Simulation summary

When Cu substituting for Al at the Σ7 (321)[-111] symmetric tilt grain boundary in CsCl-type NiAl (1.09 solute atoms per nm²) is calculated with DFT-r2SCAN, the minimum Cu-Ni distance is 2.43 Å, the minimum Cu-Al distance is 2.51 Å, the Bader partial charge on the Cu solute is -0.34 e and the additional expansion perpendicular to the boundary plane vs. the clean boundary is -0.03 Å.
When Cu on the Si site at the (011) twin boundary in MnP-type NiSi (3.01 solute atoms/nm²) is calculated with DFT-r2SCAN (remark: the solute's site lies off the boundary plane), the minimum Cu-Ni distance is 2.32 Å, the minimum Cu-Si distance is 2.46 Å, the Bader partial charge on the Cu solute is 0.03 e and the additional expansion perpendicular to the boundary plane vs. the clean boundary is -0.10 Å.